DFT results

[DFT-r2SCAN] P21/c monoclinic phase of ZrO₂ with Mg dopants on 6.25% of cation sites and W co-dopants on 6.25%, no applied stress, one SQS realization with cell contents Zr₂₈Mg₂W₂O₆₄ (remark: not checked against measurements): mean optical permittivity = 4.90
[DFT-r2SCAN] polar Pca2₁ HfO₂ containing Ho on 18.8% of cation sites together with compensating O-site vacancies on 4.69% of O sites, no applied stress, one SQS realization with cell contents Hf₂₆Ho₆O₆₁ (remark: not checked against measurements; the polar phase is strongly distorted): mean optical permittivity = 4.54
[DFT (LDA)] polar Pca2₁ HfO₂ containing Tb on 6.25% of cation sites together with compensating O-site vacancies on 1.56% of O sites, no applied stress, one SQS realization with cell contents Hf₃₀Tb₂O₆₃ (remark: not checked against measurements): mean optical permittivity = 5.10
[DFT-HSE06] monoclinic (P21/c) HfO2 with Ba on 3.12% of the cation sites and Ta on 6.25% of the cation sites, stress-free, one quasi-random Hf29Ta2BaO64 cell (remark: not checked against measurements): mean optical permittivity = 4.32
[r2SCAN+rVV10] monoclinic (P21/c) ZrO₂ with La on 6.25% and Sc on 6.25% of cation sites and compensating vacancies on 3.12% of O sites, no applied stress, one SQS realization with cell contents Zr₂₈La₂Sc₂O₆₂ (remark: not checked against measurements): mean optical permittivity = 4.80
[r2SCAN+rVV10] P21/c monoclinic phase of ZrO₂ with Si dopants on 3.12% of cation sites and Ce co-dopants on 3.12%, no applied stress, one SQS realization with cell contents Zr₃₀SiCeO₆₄ (remark: not checked against measurements): mean optical permittivity = 4.86
[DFT-HSE06] Al/P co-doped tetragonal Hf₀.₅Zr₀.₅O₂ (P42/nmc) with 3.12% Al and 3.12% P on the cation sites, no applied stress, one SQS realization with cell contents Hf₁₅Zr₁₅AlPO₆₄ (remark: not checked against measurements; the tetragonal cell is distorted, and is tetragonal only on average; the cell is held, and may deform if free): mean optical permittivity = 4.49
[DFT-r2SCAN] Hf₀.₅Zr₀.₅O₂ in the tetragonal P42/nmc structure with Sc replacing 6.25% of the cations and H replacing 3.12% of the anions, no applied stress, one SQS realization with cell contents Hf₁₅Zr₁₅Sc₂O₆₂H₂ (remark: not checked against measurements): mean optical permittivity = 4.91
[r2SCAN+rVV10] polar orthorhombic (Pca21) HfO2 with La on 6.25% of the cation sites and P on 6.25% of the cation sites, stress-free, one quasi-random Hf28La2P2O64 cell (remark: not checked against measurements; the polar phase is strongly distorted): mean optical permittivity = 4.55
[DFT (LDA)] polar orthorhombic (Pca21) Hf0.5Zr0.5O2 with Y on 3.12% of the cation sites and F on 1.56% of the anion sites, stress-free, one quasi-random Zr16Hf15YO63F cell (remark: not checked against measurements): mean optical permittivity = 5.27
[DFT-r2SCAN] ZrO₂ in the monoclinic P21/c phase, La substituting on 3.12% of cation sites and H on 1.56% of anion sites, no applied stress, one SQS realization with cell contents Zr₃₁LaO₆₃H (remark: not checked against measurements): mean optical permittivity = 4.86
[DFT-r2SCAN] Ca,Ta-codoped polar orthorhombic Hf₀.₅Zr₀.₅O₂ (Pca2₁) with 6.25% Ca and 12.5% Ta on the cation sites, no applied stress, one SQS realization with cell contents Hf₁₃Zr₁₃Ta₄Ca₂O₆₄ (remark: not checked against measurements): mean optical permittivity = 4.89
[DFT-PBEsol] Hf₀.₅Zr₀.₅O₂ in the tetragonal P42/nmc structure with Y replacing 12.5% of the cations and F replacing 6.25% of the anions, no applied stress, one SQS realization with cell contents Hf₁₄Zr₁₄Y₄O₆₀F₄ (remark: not checked against measurements; the tetragonal cell is distorted, and is tetragonal only on average; the cell is held, and may deform if free; the atoms moved further after the cell was relaxed, which leaves some stress): mean optical permittivity = 5.04
[DFT-PBEsol] monoclinic (P21/c) ZrO₂ supercell with 6.25 Al atoms per 100 cation sites and 1.56 compensating vacancies per 100 O sites, with the dopants filling consecutive cation planes stacked along [001] of the polar phase, no external stress, supercell composition Zr₃₀Al₂O₆₃ (remark: not checked against measurements): mean optical permittivity = 5.16
[r2SCAN+rVV10] Si-doped tetragonal Hf₀.₇₅Zr₀.₂₅O₂ (P42/nmc) with 3.12% of the cation sites substituted, no applied stress, one SQS realization with cell contents Hf₂₃Zr₈SiO₆₄ (remark: not checked against measurements; the tetragonal cell is distorted, and is tetragonal only on average; the atoms moved further after the cell was relaxed, which leaves some stress): mean optical permittivity = 4.77
[DFT-PBEsol] monoclinic (P21/c) Hf0.25Zr0.75O2 with Gd on 6.25% of the cation sites and compensating vacancies on 1.56% of the O sites, stress-free, one quasi-random Zr23Hf7Gd2O63 cell (remark: not checked against measurements): mean optical permittivity = 5.13
[DFT (LDA)] polar Pca2₁ phase of Hf₀.₅Zr₀.₅O₂ doped with C on 1.56% of anion sites and compensated by vacancies on 1.56% of O sites, no applied stress, one SQS realization with cell contents Hf₁₆Zr₁₆CO₆₂ (remark: not checked against measurements): mean optical permittivity = 5.49
[r2SCAN+rVV10] Y/W co-doped tetragonal ZrO₂ (P42/nmc) with 6.25% Y and 3.12% W on the cation sites, no applied stress, one SQS realization with cell contents Zr₂₉Y₂WO₆₄ (remark: not checked against measurements): mean optical permittivity = 5.07